DFT results

V₅SiC₂ in I4/mcm, (101) face, top layer half a plane of V, then V and C by r2SCAN → E_surf 3.21 J m-2
Ti2SnC MAX phase in P63/mmc, (10-10) surface, ending in Sn (out of Ti2Sn) over 2 Ti (out of Ti2Sn) and 2 C by r2SCAN → E_surf 1.56 J m-2
SmBO₃ in P1̄, (010) face, top layer O, then O and Sm by r2SCAN → E_surf 0.89 J m-2
GaS₂ in P1̄, (111̄) face, top layer S, then Ga by r2SCAN+rVV10 → E_surf 0.34 J m-2
Mg₆Si₂N in Fm3̄m, (111) face, top layer Mg₃Si, then N by r2SCAN → E_surf 0.77 J m-2
SrCuAs in P6₃/mmc, (101̄1) face, top layer half a plane of Sr, then Cu by r2SCAN → E_surf 0.88 J m-2
CaIr₂B₂ in Fddd, (111) face, top layer Ca, then B by r2SCAN → E_surf 1.55 J m-2
Ta5S8 in C2/m, (711) surface, ending in 4 S over 5 Ta by r2SCAN+rVV10 → E_surf 1.10 J m-2
HgBeS₂ in Pna2₁, (010) face, top layer S, then HgBe by r2SCAN → E_surf 0.36 J m-2
ZnAs2 in P21/c, (100) surface, ending in ZnAs over 2 As by r2SCAN → E_surf 0.42 J m-2
Sn₂TeSe₆ in C2/m, (201̄) face, top layer 3 Se, then Sn₂Te by r2SCAN+rVV10 → E_surf 0.15 J m-2
NaPr2IrO6 in P21/c, (010) surface, ending in O over O and Pr by r2SCAN → E_surf 1.32 J m-2
4H-Ge, (0001) face, top layer Ge, then Ge, pattern: 1 of 2 that end so by r2SCAN → E_surf 1.35 J m-2 [experimental value: Ge (Fd-3m): surface energy = 1.06 J/m² ({111} implied)]
BaMg₂Bi₂ in P3̄m1, (101̄1) face, top layer Mg, then Bi by r2SCAN+rVV10 → E_surf 0.46 J m-2
BiMg₂O₂(PO₄) in Cmcm, (110) face, top layer MgO, then 2 O by r2SCAN → E_surf 1.05 J m-2
tetragonal perovskite TiSnO₃ in P4mm, (100) face, top layer half a plane of SnO, then TiO₂ by r2SCAN → E_surf 0.71 J m-2
Sc5BSe4 in I4/m, (101) surface, ending in half a plane of Sc over Se by r2SCAN → E_surf 1.07 J m-2
CaBi₂O₆ in P3̄1m, (0001) face, top layer half a plane of Ca, then 3 O by r2SCAN → E_surf 0.72 J m-2
bcc Al, (111) face, top layer Al, then Al by r2SCAN → E_surf 0.96 J m-2 [experimental value: Al (fcc, Fm-3m): mean surface energy = 1.1 J/m²]
Zr3ON in R-3, (10-11) surface, ending in Zr over O by r2SCAN → E_surf 1.88 J m-2
SrMg₂P₂ in P3̄m1, (101̄2) face, top layer P, then Mg by r2SCAN → E_surf 0.87 J m-2
MnSnF₄ in P1̄, (001) face, top layer Sn, then 2 F by r2SCAN+U → E_surf 0.16 J m-2
Ba₇In₂Se₆F₈ in C2/m, (001) face, top layer half a plane of BaF₂, then Ba by r2SCAN → E_surf 0.45 J m-2
BaUTiO₆ in P2₁/c, (100) face, top layer Ba, then O by r2SCAN → E_surf 0.59 J m-2
YIr₃ in R3̄m, (0001) face, top layer half a plane of Ir, then Y by r2SCAN → E_surf 2.18 J m-2
Pt₅P₂ in C2/c, (001) face, top layer Pt, then Pt and P by r2SCAN → E_surf 1.58 J m-2
HoNiAl in P6̄2m, (101̄0) face, top layer Ho, then Ni by r2SCAN → E_surf 1.69 J m-2
RbIn₃S₅ in P2/m, (100) face, top layer half a plane of S, then S and InS by r2SCAN+rVV10 → E_surf 0.53 J m-2
HgSn₃SbP in P2₁/m, (101̄) face, top layer Hg, then Sn by r2SCAN+rVV10 → E_surf 0.43 J m-2
MnSi₂ in P4/mmm, (101) face, top layer Si, then Mn by r2SCAN → E_surf 1.63 J m-2
VS in Cmcm, (021) face, top layer half a plane of S, then half a plane of V, half a plane of S and V by r2SCAN → E_surf 1.34 J m-2
Co2Al5 in P63/mmc, (10-10) surface, ending in half a plane of Al over Al by r2SCAN → E_surf 1.76 J m-2